compound; symmetry; system; theory; remark; result
amorphous 1:3:2 indium-gallium-zinc oxide; -; "Zn atom (bonded to 4 O; 3.92 Å from the defect) at interstitial H (charge -1; as H on metal; nearest metals In at 1.9 Å, Ga at 1.9 Å, Zn at 2.0 Å, Ga at 3.1 Å and Ga at 3.3 Å)"; r²SCAN; "such values missed their lab check; a learned potential made the glass; usually not the lowest form at this charge"; "nuclear quadrupole coupling constant C_Q of ⁶⁷Zn 25.4 MHz; quadrupole asymmetry parameter η 0.25"
single-layer WSe2 with an amorphous HfO2 overlayer; -; "added F atom (bonded to 1 Hf at 1.94 Å; 0.1 Å into the monolayer WSe2 from the interface) at a Se vacancy with added 2 F (charge 0; 1.3 Å into the monolayer WSe2 from the interface) in a stack"; HSE06 on HSE06+D3(BJ) geometries; one small model of the interface; fluorine partial atomic charge (IAO scheme, ground state) -0.54 e
SiH4 on MnP-type RhSi(011) (axes b < a < c), Si termination, precovered with 15.2 Si per nm²; -; 1.58 nm² cell; rev-vdW-DF2; this method missed its lab check on clean surfaces; surface binding energy of the adsorbate, E_b (negative if bound) -0.29 eV
a-GaZnO (Ga:Zn = 5:1); -; "H atom (neighbours Ga at 1.55 Å (which has 3 O), Zn at 1.93 Å (4 O), Zn at 2.15 Å (4 O); nearest O at 2.33 and 2.37 Å) at an O vacancy with one H 3.9 Å away (charge -1; as H on metal; the missing O was bonded to 2 Ga and 2 Zn; the metals nearest to the vacant site are Ga at 1.4 Å, Ga at 1.7 Å, Ga at 2.1 Å, Ga at 3.0 Å and Ga at 3.6 Å)"; LAK on r2SCAN geometries; "such values missed their lab check, which had only other elements; a learned potential made the glass; metals trap two of the electrons"; "C_Q(²H) 0.088 MHz; quadrupole asymmetry parameter η 0.23"
adsorbate-free Pt(111) surface; -; ordered monolayer of the phosphonic acid C6H2F5O3P (R-PO(OH)2 → RPO3H* + ½ H2, R = pentafluorophenyl); rev-vdW-DF2; "not checked against measurements; a small difference, which magnifies errors; at one density or more, includes a rearrangement of the surface"; "ΔE_rxn per additional molecule for a coverage change from 3.00 to 3.75 nm⁻² (exothermic if negative) -1.8 eV; ΔE_rxn per additional molecule for a coverage change from 3.75 to 4.28 nm⁻² (exothermic if negative) -0.6 eV"
amorphous 2:1:1 indium-gallium-zinc oxide; -; "O atom (bonded to 3 In and 1 Ga; 3.75 Å from the defect) at an O vacancy (charge +2; the missing O was bonded to 2 In and 1 Ga; nearest metals In at 2.0 Å, In at 2.3 Å, Ga at 2.5 Å, In at 3.1 Å and In at 3.4 Å)"; HSE06 on r2SCAN geometries; "such values missed their lab check; a learned potential made the glass; includes a lasting rearrangement of the glass"; NQCC C_Q for ¹⁷O 1.80 MHz
Nb in place of one Ru atom 4.2 Å below the Al/Ru-terminated RuAl(110) surface; -; -; r2SCAN+rVV10 on rescaled rev-vdW-DF2 geometries; "the same calculation in rev-vdW-DF2 missed its lab check on pure metals; the slab may have a lower magnetic state"; Nb_Ru defect formation energy with chemical potentials from solid Nb and solid Ru 0.49 eV
cubic yttrium sesquioxide; -; Ge incorporated on the Y sublattice adjacent to Zr incorporated on the Y sublattice (Ge_{Y}–Zr_{Y}), in its lowest form at each charge; r²SCAN; "the supercell may bias an open shell's anisotropy; not checked against measurements"; "lowest (most negative or least positive) strain derivative of the formation energy among defect orientations, (001) biaxial tension, charge state -1, Fermi level at the valence band maximum -71 meV/%; max. slope of formation energy vs. (001) biaxial tensile strain across orientational variants of the defect, q = -1, E_F = VBM 47 meV/%; rate of change of the formation energy with uniaxial-stress tensile strain along [110], q = -1, Fermi energy at the valence band edge, lowest value over orientations -54 meV/%; formation energy change per unit tensile strain under [110] uniaxial stress, highest value over orientations, q = -1, E_F at the valence band maximum 63 meV/%"
bare tetragonal SrTiO3(001), TiO2-ended; -; ordered monolayer of C6H6O (R-OH → RO* + H*, R = phenyl, H* on a surface anion), 4.95 molecules per nm², 3 per cell; optB88-vdW on rev-vdW-DF2 geometries; "this kind of calculation missed its lab check; such changes were mostly too negative"; ΔΦ (vacuum level shift, no band bending) -0.52 eV
Al vacancy near the interface of Si3N4 deposited on the polar faces of Al0.25Ga0.75N; -; 5.8 Å into the Al0.25Ga0.75N from interface 1, the metal face, (0001), of Al0.25Ga0.75N against Si3N4, at a site bonded to 4 N; HSE; "one site in one model; a metastable level; the defect moves or rebonds away from this site; this method missed its lab check; includes rebonding"; "ε_vert(+2→+1) − E_VBM(Al0.25Ga0.75N) 2.16 eV; ionic relaxation energy in charge state +1 after a vertical transition from charge state +2 1.14 eV; ε_vert(+1→+2) − E_VBM(Al0.25Ga0.75N) 0.39 eV; ionic relaxation energy in charge state +2 after a vertical transition from charge state +1 0.64 eV; mass-weighted atomic displacement on charge capture or emission, ΔQ (+2/+1) 5.4 amu^½ Å"
the reaction Mo(PhEt)2* → Mo(cyclo[C(CHCH3)CHCHCHCHCH])(PhEt)* + H* on Mo(321) precovered with 0.6 PhEt per nm²; -; 1.67 nm² cell, PhEt: ethylbenzene; r2SCAN+rVV10//rev-vdW-DF2; "the same calculation in rev-vdW-DF2 missed its lab check on clean surfaces' barriers; it binds differently on the clean surface"; ΔE_TS relative to the clean surface (gas-phase reference for both) 0.35 eV
W adatom on (103)-oriented C11b WSi2 with a mixed Si/W top layer; -; ideal cut; RPBE; "the same calculation in r2SCAN missed its lab check on pure metals' adatoms; its lowest form is W on Si's site plus Si adatom; this ideal face wouldn't be stable in equilibrium; may not be converged with the cell's size"; total activation energy of diffusion (E_form + E_mig) in the [010] direction, stoichiometric crystal at 300 °C 2.06 eV
a shorted capacitor of wurtzite GaN (0001) between N-ended VN(111) electrodes; -; 8 cation planes thick, rock-salt VN strained to fit the film, abrupt single-domain model; RPBE on r2SCAN+rVV10 geometries; "not checked against measurements; an electrode reconstructed; sensitive to spin"; internal electric field along the film normal (positive along the polarization) 1.4 MV/cm
Ga3AlP4; P-43m; interstitial Ru, an ordered alloy; r²SCAN; -; "nearest-neighbor Ru-Al distance (charge state +2) 2.51 angstrom; nearest-neighbor Ru-Al distance (charge state +1) 2.49 angstrom; nearest-neighbor Ru-Al distance (charge state 0) 2.46 angstrom"
gas-phase ligand-exchange reaction RuH3(O)F + SiH4 → RuH4(O) + SiH3F; -; -; PBE0-D3(BJ)//ωB97X-D3(BJ); "not checked against measurements; a species has a lower, rearranged form"; singlet TS enthalpy relative to isolated reactants (T = 298 K) 9.0 kJ mol⁻¹
the reaction Ru(C6H6)(chd)* + O* → Ru(cyclo[CH2CHCHCHCHCH])(C6H6)* + OH* on Ru(10-11); -; chd: 1,3-cyclohexadiene; optB88-vdW//rev-vdW-DF2; the same calculation in rev-vdW-DF2 missed its lab check; barrier height from the separately adsorbed reactants 2.19 eV